Computed values

formula & space group & method & remark & result \\
\hline
Al$_2$SbBi & P$\bar{4}$m2, #115 & PET-OMAD-S (machine-learned potential) & - & incompressibility 47 GPa \\
Li$_4$Br$_2$IClF$_4$ & Amm2, #38 & r2SCAN & doubtful & average high-frequency dielectric constant 2.747; polarization-averaged long-wavelength refractive index 1.657 \\
Cu$_2$Ca$_2$PAs & P$\bar{6}$m2, #187 & HISS & - & V/N 19.3 Å³/atom \\
BiCa$_2$K$_2$As & P4mm, #99 & r2SCAN & - & theoretical E$_{gap}$ 1.51 eV \\